Calculated properties

| compound | symmetry | method | remark | E_f [eV per atom] |
|---|---|---|---|---|
| Ba3CaN2O | No. 123 | HSE | - | -0.84 |
| Be2CdSe3 | No. 9 | HSE | - | -0.83 |
| WIr | No. 123 | HSE | doubtful: it includes the strain energy of another functional's geometry | -0.34 |
| Si4GeSn3 | No. 160 | PET-OMAD-S (machine-learned potential) | - | 0.15 |